Q: What does DFT-HSE06 give for Ti_Mg-Al_Mg in magnesium monoxide (space group Fm-3m) (charge 0, spin 3/2, about C2v symmetry, nucleus: Mg with 6 O at 2.09 to 2.33 Å, 2.95 Å from the atom with the most spin, mean of 2 alike) (remark: the isotropic part lacks core polarization)?
A: The principal ²⁵Mg hyperfine value (smallest in size) is -1.69 MHz, the principal ²⁵Mg hyperfine value (middle in size) is -1.72 MHz and the principal ²⁵Mg hyperfine value (largest in size) is -2.56 MHz.